{"compound": "ordered In0.125Ga0.875P0.25As0.75", "space_group": "Cmm2, No. 35", "system": "substitutional bismuth impurity at the arsenic site (site 3 of 3), 1 in every 12 substituted", "method": "DD-r²SCANH", "calculated width of the largest electronic gap close to EF [eV]": 1.120, "calculated occupied-unoccupied gap [eV]": 1.120}
{"compound": "Ag4 Mg2 Sr1", "system": "(100) film, ~11 Å thick, indexed on the ordered crystal's axes, outermost Ag replaced by Au", "method": "vdW-DF2", "remark": "doubtful", "electronic density of states near the Fermi level (within about 0.2 eV) [states/eV per atom]": 0.426}
{"compound": "Al2 Au4 Mg1 Y1", "space_group": "R-3m, No. 166", "system": "neutral gold-site vacancy (14-fold site), supercell of 32 atoms", "method": "r2SCAN meta-GGA", "average outward breathing displacement of the defect's nearest neighbours [Å]": -0.052, "maximum atomic displacement in the host lattice [Å]": 0.205}
{"compound": "pyrite-type GeN2", "system": "(001)-oriented surface, 11.7-Å-thick slab", "method": "HSE06 hybrid DFT", "average nearest-neighbor distance ⟨dNN⟩ [Å]": 1.615, "height difference between the highest and lowest nuclei in the film [Å]": 10.24, "minimum nearest-neighbour distance [Å]": 1.433}
{"compound": "CsBeBr3", "space_group": "R3m", "system": "neutral Cs vacancy, 35-atom cell, from the pure elements", "method": "HSE06 hybrid DFT", "remark": "doubtful: it includes the strain energy of another functional's geometry", "energy of formation [eV]": 5.74}
{"compound": "A15 V3Ir", "system": "substitutional magnesium impurity at the vanadium site, 1 in every 24 substituted", "method": "DFT (PBEsol)", "electronic density of states near the Fermi level (within about 0.4 eV) [states/eV per atom]": 0.775}
{"compound": "In3Se4", "space_group": "R-3m", "system": "sheet, 2 layers", "method": "HSE06+D3(BJ)", "remark": "doubtful", "WF [eV]": 5.04}
{"compound": "Hf2 S6 Ti1", "system": "sheet", "method": "mBEEF", "electron affinity (EA) [eV]": 5.65}
{"compound": "Pt3 Sn1 Sr2", "space_group": "R-3m, No. 166", "system": "neutral platinum self-interstitial, 24-atom cell, μi = μi(pure element)", "method": "DFT-LDA", "remark": "doubtful: it includes the strain energy of another functional's geometry", "energy of formation [eV]": 2.36}
{"compound": "B20 PtAl", "space_group": "P2_13, No. 198", "system": "substitutional silicon impurity at the aluminum site, 1 in every 16 substituted", "method": "r2SCAN meta-GGA", "substitution energy [eV]": 1.01}
{"compound": "C1 Ge4 Si11", "space_group": "Cm, No. 8", "system": "neutral interstitial hydrogen atom, supercell of 32 atoms", "method": "GFN1-xTB (tight binding)", "electronic density of states near the Fermi level (within about 0.4 eV) [states/eV per atom]": 0.137}
{"compound": "MgCu2In", "space_group": "Fm-3m", "method": "DFT-LDA", "electronic density of states near the Fermi level (within about 0.2 eV) [states/eV per atom]": 0.203, "mean Fermi speed [10⁵ m/s]": 13.52}
{"compound": "At2 Pb1", "space_group": "P6_3mc, No. 186", "system": "sheet, number of layers: 2", "method": "HISS+SOC", "electron affinity (EA) [eV]": 4.45}
{"compound": "Nb3 Sb1", "space_group": "Pm-3n, No. 223", "method": "DFT (PBEsol)", "electronic density of states near the Fermi level (within about 0.4 eV) [states/eV per atom]": 0.731}
{"compound": "Co1 Ge1 Mg1 Ru1", "space_group": "F-43m, No. 216", "system": "(110)-oriented surface, 10.4-Å-thick slab", "method": "HSE06 hybrid DFT", "WF [eV]": 4.14}
{"compound": "F6 Ga1 Rb3", "space_group": "P-1, No. 2", "system": "substitutional cobalt impurity at the gallium site, 1 in every 4 substituted", "method": "DFT (PBEsol)", "net spin magnetization integrated over the cell [μB]": 4, "max. atomic spin moment ms [μB]": 3.080}